Relaxed structures from a DFT study of CH3 adsorbed on Al-terminated Al3Ti(110) precovered with 17.9 Ti per nm²

They can include metastable forms and reference structures, such as a clean host or a free molecule. Learned potentials proposed many of the starting structures, and made any amorphous part.

A slab (Al66CH3Ti43), relaxed in rev-vdW-DF2 with the first 48 atoms held:
113
Lattice="10.842 0 0 -2.7105 12.9145 0 0 0 27.5" pbc="T T F"
Al 1.355 2.152 6
Al 4.066 2.152 6
Al 6.776 2.152 6
Al 9.487 2.152 6
Al -1.355 6.457 6
Al 1.355 6.457 6
Al 4.066 6.457 6
Al 6.776 6.457 6
Al -1.355 10.762 6
Al 1.355 10.762 6
Al 4.066 10.762 6
Al 6.776 10.762 6
Al 0 0 7.355
Ti 2.711 0 7.355
Al 5.421 0 7.355
Ti 8.132 0 7.355
Ti 0 4.305 7.355
Al 2.71 4.305 7.355
Ti 5.421 4.305 7.355
Al 8.132 4.305 7.355
Al 0 8.61 7.355
Ti 2.711 8.61 7.355
Al 5.421 8.61 7.355
Ti 8.131 8.61 7.355
Al 1.355 2.152 8.71
Al 4.066 2.152 8.71
Al 6.776 2.152 8.71
Al 9.487 2.152 8.71
Al -1.355 6.457 8.71
Al 1.355 6.457 8.71
Al 4.066 6.457 8.71
Al 6.776 6.457 8.71
Al -1.355 10.762 8.71
Al 1.355 10.762 8.71
Al 4.066 10.762 8.71
Al 6.776 10.762 8.71
Ti 0 0 10.066
Al 2.711 0 10.066
Ti 5.421 0 10.066
Al 8.132 0 10.066
Al 0 4.305 10.066
Ti 2.71 4.305 10.066
Al 5.421 4.305 10.066
Ti 8.132 4.305 10.066
Ti 0 8.61 10.066
Al 2.711 8.61 10.066
Ti 5.421 8.61 10.066
Al 8.131 8.61 10.066
Al 1.357 2.147 11.45
Al 4.066 2.145 11.419
Al 6.783 2.152 11.391
Al 9.495 2.154 11.409
Al -1.355 6.462 11.436
Al 1.35 6.46 11.407
Al 4.056 6.453 11.395
Al 6.776 6.461 11.427
Al -1.353 10.764 11.429
Al 6.767 10.764 11.434
Al 1.367 10.763 11.45
Al 4.066 10.761 11.493
Ti 8.144 0.02 12.738
Ti -0.002 4.305 12.738
Al 2.701 4.285 12.74
Ti 5.426 4.305 12.715
Ti 2.716 0.013 12.791
Al 8.138 4.328 12.754
Al -0.001 8.626 12.778
Ti 2.706 8.595 12.772
Al 5.407 8.592 12.751
Ti 8.125 8.601 12.758
Al -2.707 12.908 12.781
Al 2.731 12.905 12.793
Al 6.755 2.211 14.088
Al 9.534 2.184 14.132
Al 1.303 6.432 14.125
Al 4.091 6.383 14.095
Al 4.01 2.2 14.154
Al 6.821 6.412 14.214
Al 9.47 6.479 14.239
Al 6.687 10.749 14.158
Al -1.351 10.764 14.173
Al 1.403 10.786 14.191
Al 1.361 2.146 14.306
Al 4.029 10.762 15.151
Ti 5.344 0.249 15.534
Ti 8.128 0.289 15.484
Ti 5.426 4.228 15.51
Ti 8.134 4.19 15.491
Ti 2.677 4.418 15.484
Ti 5.429 8.411 15.45
Ti 0.02 8.651 15.533
Ti 8.14 12.822 15.534
Ti -0.052 4.343 15.572
Ti 2.709 8.249 15.588
Ti 8.132 8.719 15.577
Ti -0.001 12.792 15.684
Ti 9.593 2.037 16.93
Ti 3.9 2.328 16.922
Ti 6.772 2.281 16.923
Ti 4.174 6.277 16.923
Ti 1.224 6.45 16.942
Ti -1.319 10.708 16.926
Ti 1.728 10.729 16.925
Ti 6.389 10.746 16.874
Ti 9.326 6.162 17.002
Ti 6.812 6.779 17.014
Ti 1.381 2.605 17.059
Ti 4.08 9.376 17.577
Ti 4.049 12.126 17.554
C 2.732 10.753 19.028
H 1.615 10.757 19.139
H 3.039 9.874 19.638
H 3.044 11.629 19.639

A slab (Al66CH3Ti43), relaxed in rev-vdW-DF2 with the first 48 atoms held:
113
Lattice="10.842 0 0 -2.7105 12.9145 0 0 0 27.5" pbc="T T F"
Al 1.355 2.152 6
Al 4.066 2.152 6
Al 6.776 2.152 6
Al 9.487 2.152 6
Al -1.355 6.457 6
Al 1.355 6.457 6
Al 4.066 6.457 6
Al 6.776 6.457 6
Al -1.355 10.762 6
Al 1.355 10.762 6
Al 4.066 10.762 6
Al 6.776 10.762 6
Al 0 0 7.355
Ti 2.711 0 7.355
Al 5.421 0 7.355
Ti 8.132 0 7.355
Ti 0 4.305 7.355
Al 2.71 4.305 7.355
Ti 5.421 4.305 7.355
Al 8.132 4.305 7.355
Al 0 8.61 7.355
Ti 2.711 8.61 7.355
Al 5.421 8.61 7.355
Ti 8.131 8.61 7.355
Al 1.355 2.152 8.71
Al 4.066 2.152 8.71
Al 6.776 2.152 8.71
Al 9.487 2.152 8.71
Al -1.355 6.457 8.71
Al 1.355 6.457 8.71
Al 4.066 6.457 8.71
Al 6.776 6.457 8.71
Al -1.355 10.762 8.71
Al 1.355 10.762 8.71
Al 4.066 10.762 8.71
Al 6.776 10.762 8.71
Ti 0 0 10.066
Al 2.711 0 10.066
Ti 5.421 0 10.066
Al 8.132 0 10.066
Al 0 4.305 10.066
Ti 2.71 4.305 10.066
Al 5.421 4.305 10.066
Ti 8.132 4.305 10.066
Ti 0 8.61 10.066
Al 2.711 8.61 10.066
Ti 5.421 8.61 10.066
Al 8.131 8.61 10.066
Al 1.358 2.149 11.429
Al 4.068 2.144 11.408
Al 6.786 2.151 11.389
Al 9.494 2.159 11.423
Al -1.354 6.459 11.418
Al 1.35 6.454 11.41
Al 4.059 6.458 11.399
Al 6.777 6.466 11.433
Al -1.355 10.759 11.424
Al 6.77 10.761 11.439
Al 1.364 10.758 11.467
Al 4.071 10.755 11.491
Ti 8.147 0.018 12.725
Al 2.708 4.298 12.741
Ti 5.428 4.299 12.689
Al 8.143 4.335 12.743
Al 0.007 0.009 12.761
Ti 2.725 0.01 12.758
Ti 0.006 4.298 12.784
Al -0.004 8.607 12.753
Ti 2.699 8.599 12.769
Al 5.4 8.603 12.802
Ti 8.118 8.607 12.779
Al 2.737 12.874 12.823
Al 4.028 2.212 14.126
Al 6.791 2.223 14.076
Al 1.329 6.417 14.136
Al 4.104 6.366 14.105
Al 1.351 2.174 14.216
Al 9.559 2.188 14.196
Al 6.839 6.405 14.228
Al 9.479 6.466 14.162
Al -1.352 10.757 14.154
Al 6.687 10.752 14.165
Al 1.369 10.776 14.283
Al 4.021 10.746 15.118
Ti 8.101 0.259 15.47
Ti 5.43 4.225 15.465
Ti 8.239 4.274 15.475
Ti 2.62 4.379 15.473
Ti 2.772 8.277 15.538
Ti -0.013 8.515 15.471
Ti -2.688 12.833 15.511
Ti 2.746 0.15 15.578
Ti 5.387 0.314 15.567
Ti 5.511 8.395 15.552
Ti -0.028 4.482 15.744
Ti 8.123 8.808 15.672
Ti 6.857 2.34 16.884
Ti 3.958 2.357 16.918
Ti 4.156 6.218 16.873
Ti 9.34 6.563 16.908
Ti -0.994 10.729 16.901
Ti 6.415 10.945 16.902
Ti 9.547 1.77 17.019
Ti 1.227 1.872 16.981
Ti 6.784 6.031 16.999
Ti 1.343 6.567 16.968
Ti 1.653 10.66 17.052
Ti 4.148 9.398 17.533
Ti 4.05 12.1 17.507
C 0.222 10.668 18.803
H -0.739 10.191 19.113
H 0.992 9.993 19.241
H 0.295 11.637 19.326

A slab (Al66CH3Ti43), relaxed in rev-vdW-DF2 with the first 48 atoms held:
113
Lattice="10.842 0 0 -2.7105 12.9145 0 0 0 27.5" pbc="T T F"
Al 1.355 2.152 6
Al 4.066 2.152 6
Al 6.776 2.152 6
Al 9.487 2.152 6
Al -1.355 6.457 6
Al 1.355 6.457 6
Al 4.066 6.457 6
Al 6.776 6.457 6
Al -1.355 10.762 6
Al 1.355 10.762 6
Al 4.066 10.762 6
Al 6.776 10.762 6
Al 0 0 7.355
Ti 2.711 0 7.355
Al 5.421 0 7.355
Ti 8.132 0 7.355
Ti 0 4.305 7.355
Al 2.71 4.305 7.355
Ti 5.421 4.305 7.355
Al 8.132 4.305 7.355
Al 0 8.61 7.355
Ti 2.711 8.61 7.355
Al 5.421 8.61 7.355
Ti 8.131 8.61 7.355
Al 1.355 2.152 8.71
Al 4.066 2.152 8.71
Al 6.776 2.152 8.71
Al 9.487 2.152 8.71
Al -1.355 6.457 8.71
Al 1.355 6.457 8.71
Al 4.066 6.457 8.71
Al 6.776 6.457 8.71
Al -1.355 10.762 8.71
Al 1.355 10.762 8.71
Al 4.066 10.762 8.71
Al 6.776 10.762 8.71
Ti 0 0 10.066
Al 2.711 0 10.066
Ti 5.421 0 10.066
Al 8.132 0 10.066
Al 0 4.305 10.066
Ti 2.71 4.305 10.066
Al 5.421 4.305 10.066
Ti 8.132 4.305 10.066
Ti 0 8.61 10.066
Al 2.711 8.61 10.066
Ti 5.421 8.61 10.066
Al 8.131 8.61 10.066
Al 1.356 2.148 11.443
Al 4.066 2.147 11.42
Al 6.788 2.159 11.391
Al 9.497 2.162 11.422
Al -1.354 6.464 11.443
Al 1.347 6.452 11.423
Al 4.053 6.451 11.394
Al 6.777 6.461 11.417
Al -1.354 10.761 11.422
Al 1.367 10.761 11.445
Al 6.765 10.762 11.437
Al 4.068 10.761 11.499
Ti 8.15 0.027 12.722
Ti 5.422 4.305 12.694
Al 0.008 0.008 12.752
Ti 2.728 0.004 12.759
Al 5.452 0.006 12.801
Ti -0.002 4.303 12.815
Al 2.697 4.284 12.754
Al 8.143 4.335 12.755
Al -0.005 8.604 12.759
Ti 2.7 8.59 12.751
Al 5.395 8.588 12.779
Ti 8.116 8.608 12.758
Al 6.771 2.255 14.088
Al 4.061 6.36 14.098
Al 4.014 2.207 14.16
Al 9.552 2.185 14.189
Al 1.288 6.424 14.177
Al 6.823 6.406 14.159
Al 6.668 10.733 14.162
Al -1.357 10.759 14.163
Al 1.434 10.789 14.178
Al 1.363 2.126 14.263
Al 9.476 6.487 14.268
Al 4.047 10.746 15.186
Ti 8.073 0.275 15.447
Ti 5.418 4.298 15.485
Ti 8.249 4.25 15.494
Ti 2.575 4.37 15.49
Ti 2.748 8.295 15.535
Ti 5.441 8.332 15.501
Ti 0.022 8.683 15.502
Ti 8.11 12.826 15.485
Ti 5.383 0.29 15.551
Ti 8.093 8.699 15.614
Ti 0.036 12.836 15.619
Ti -0.023 4.308 15.796
Ti 3.928 2.332 16.913
Ti 6.806 2.342 16.894
Ti 4.057 6.246 16.904
Ti 6.867 6.346 16.909
Ti 1.735 10.703 16.925
Ti -1.324 10.754 16.916
Ti 6.377 10.859 16.9
Ti 1.259 1.746 17.005
Ti 9.51 1.7 17.024
Ti -1.307 6.844 17.013
Ti 1.26 6.763 17.01
Ti 4.089 9.389 17.588
Ti 4.051 12.151 17.563
C 2.733 10.765 19.029
H 1.614 10.739 19.137
H 3.017 11.666 19.617
H 3.065 9.914 19.663

A slab (Al66CH3Ti43, net moment 0.3 μB), relaxed in rev-vdW-DF2 with the first 48 atoms held:
113
Lattice="10.842 0 0 -2.7105 12.9145 0 0 0 27.5" pbc="T T F"
Al 1.355 2.152 6
Al 4.066 2.152 6
Al 6.776 2.152 6
Al 9.487 2.152 6
Al -1.355 6.457 6
Al 1.355 6.457 6
Al 4.066 6.457 6
Al 6.776 6.457 6
Al -1.355 10.762 6
Al 1.355 10.762 6
Al 4.066 10.762 6
Al 6.776 10.762 6
Al 0 0 7.355
Ti 2.711 0 7.355
Al 5.421 0 7.355
Ti 8.132 0 7.355
Ti 0 4.305 7.355
Al 2.71 4.305 7.355
Ti 5.421 4.305 7.355
Al 8.132 4.305 7.355
Al 0 8.61 7.355
Ti 2.711 8.61 7.355
Al 5.421 8.61 7.355
Ti 8.131 8.61 7.355
Al 1.355 2.152 8.71
Al 4.066 2.152 8.71
Al 6.776 2.152 8.71
Al 9.487 2.152 8.71
Al -1.355 6.457 8.71
Al 1.355 6.457 8.71
Al 4.066 6.457 8.71
Al 6.776 6.457 8.71
Al -1.355 10.762 8.71
Al 1.355 10.762 8.71
Al 4.066 10.762 8.71
Al 6.776 10.762 8.71
Ti 0 0 10.066
Al 2.711 0 10.066
Ti 5.421 0 10.066
Al 8.132 0 10.066
Al 0 4.305 10.066
Ti 2.71 4.305 10.066
Al 5.421 4.305 10.066
Ti 8.132 4.305 10.066
Ti 0 8.61 10.066
Al 2.711 8.61 10.066
Ti 5.421 8.61 10.066
Al 8.131 8.61 10.066
Al 1.356 2.152 11.424
Al 4.068 2.151 11.423
Al 6.791 2.16 11.399
Al 9.491 2.156 11.414
Al 1.346 6.446 11.419
Al 4.06 6.448 11.386
Al 6.778 6.465 11.418
Al -1.362 10.758 11.425
Al 1.364 10.761 11.416
Al -1.357 6.464 11.463
Al 4.067 10.773 11.485
Al 6.765 10.764 11.465
Ti 2.725 0.008 12.721
Ti 5.415 4.297 12.716
Al 8.142 4.323 12.745
Ti 2.697 8.584 12.689
Al 0.006 0.009 12.768
Al 5.445 0.034 12.75
Ti 8.145 0.017 12.785
Ti 0.005 4.307 12.767
Al 2.706 4.271 12.773
Al 0.001 8.605 12.808
Al 5.396 8.628 12.79
Ti 8.125 8.602 12.796
Al 6.769 2.225 14.111
Al 9.532 2.186 14.145
Al 4.074 6.377 14.076
Al 6.82 6.404 14.14
Al 1.458 10.793 14.115
Al 1.379 2.127 14.2
Al 4.037 2.185 14.21
Al 1.297 6.386 14.177
Al 6.729 10.741 14.241
Al -1.371 10.771 14.16
Al 9.483 6.465 14.348
Al 4.118 10.746 15.131
Ti 2.658 8.405 15.312
Ti 10.797 0.057 15.518
Ti 5.457 0.191 15.466
Ti 8.179 4.211 15.493
Ti 5.401 4.371 15.517
Ti 5.478 8.362 15.516
Ti 0.002 12.806 15.495
Ti 8.13 0.319 15.622
Ti 0.081 4.215 15.631
Ti 2.689 4.358 15.551
Ti 0.007 8.797 15.598
Ti 8.15 8.701 15.697
Ti 1.681 10.918 16.841
Ti 6.674 2.32 16.927
Ti 6.96 6.338 16.875
Ti 3.951 6.398 16.909
Ti -1.491 10.922 16.908
Ti 4.028 1.786 17
Ti 1.455 1.913 16.951
Ti 9.547 2.207 16.977
Ti 1.37 6.768 16.999
Ti 6.383 10.563 16.974
Ti 9.511 6.018 17.077
Ti 3.697 9.117 17.506
Ti 4.035 12.033 17.556
C 2.898 7.14 18.829
H 1.884 6.888 19.228
H 3.559 6.376 19.298
H 3.126 8.08 19.397

A slab (Al66CH3Ti43), relaxed in rev-vdW-DF2 with the first 48 atoms held:
113
Lattice="10.842 0 0 -2.7105 12.9145 0 0 0 27.5" pbc="T T F"
Al 1.355 2.152 6
Al 4.066 2.152 6
Al 6.776 2.152 6
Al 9.487 2.152 6
Al -1.355 6.457 6
Al 1.355 6.457 6
Al 4.066 6.457 6
Al 6.776 6.457 6
Al -1.355 10.762 6
Al 1.355 10.762 6
Al 4.066 10.762 6
Al 6.776 10.762 6
Al 0 0 7.355
Ti 2.711 0 7.355
Al 5.421 0 7.355
Ti 8.132 0 7.355
Ti 0 4.305 7.355
Al 2.71 4.305 7.355
Ti 5.421 4.305 7.355
Al 8.132 4.305 7.355
Al 0 8.61 7.355
Ti 2.711 8.61 7.355
Al 5.421 8.61 7.355
Ti 8.131 8.61 7.355
Al 1.355 2.152 8.71
Al 4.066 2.152 8.71
Al 6.776 2.152 8.71
Al 9.487 2.152 8.71
Al -1.355 6.457 8.71
Al 1.355 6.457 8.71
Al 4.066 6.457 8.71
Al 6.776 6.457 8.71
Al -1.355 10.762 8.71
Al 1.355 10.762 8.71
Al 4.066 10.762 8.71
Al 6.776 10.762 8.71
Ti 0 0 10.066
Al 2.711 0 10.066
Ti 5.421 0 10.066
Al 8.132 0 10.066
Al 0 4.305 10.066
Ti 2.71 4.305 10.066
Al 5.421 4.305 10.066
Ti 8.132 4.305 10.066
Ti 0 8.61 10.066
Al 2.711 8.61 10.066
Ti 5.421 8.61 10.066
Al 8.131 8.61 10.066
Al 1.356 2.147 11.445
Al 4.064 2.143 11.422
Al 6.786 2.154 11.393
Al 9.494 2.159 11.428
Al -1.356 6.459 11.42
Al 1.348 6.45 11.406
Al 4.057 6.454 11.394
Al 6.775 6.465 11.435
Al -1.355 10.763 11.417
Al 1.364 10.761 11.44
Al 6.767 10.763 11.432
Al 4.067 10.76 11.496
Ti 8.143 0.019 12.744
Al 2.704 4.281 12.748
Ti 5.424 4.3 12.691
Al 8.139 4.334 12.749
Al -0.007 8.608 12.745
Ti 2.699 8.593 12.74
Al 0.004 0.01 12.757
Ti 0.003 4.302 12.799
Al 5.397 8.605 12.805
Ti 8.114 8.611 12.769
Ti 0.009 12.911 12.775
Al 2.732 12.904 12.802
Al 6.778 2.227 14.089
Al 1.313 6.437 14.127
Al 4.101 6.365 14.094
Al 6.68 10.759 14.148
Al 3.993 2.19 14.17
Al 9.55 2.187 14.199
Al 6.833 6.405 14.231
Al 9.474 6.483 14.166
Al -1.342 10.755 14.151
Al 1.418 10.754 14.174
Al 1.356 2.136 14.278
Al 4.046 10.76 15.06
Ti 5.354 0.286 15.546
Ti 8.083 0.274 15.508
Ti 5.405 4.234 15.461
Ti 8.226 4.281 15.485
Ti 2.603 4.412 15.479
Ti 2.765 8.297 15.488
Ti -0.032 8.598 15.472
Ti 8.144 12.796 15.479
Ti 5.5 8.389 15.567
Ti 8.085 8.832 15.625
Ti -0.032 4.532 15.742
Ti 0.06 12.757 15.661
Ti 6.799 2.331 16.889
Ti 3.924 2.438 16.948
Ti 4.138 6.227 16.874
Ti 9.334 6.622 16.904
Ti 1.692 10.581 16.906
Ti -1.302 10.736 16.917
Ti 6.417 10.924 16.89
Ti 6.752 6.023 17.011
Ti 1.311 6.67 16.961
Ti 9.665 1.845 17.057
Ti 1.233 1.889 17.056
Ti 4.094 9.431 17.492
Ti 3.978 12.08 17.479
C 0.062 1.898 18.98
H 0.912 1.284 19.358
H 10.002 1.366 19.359
H 0.103 2.877 19.486
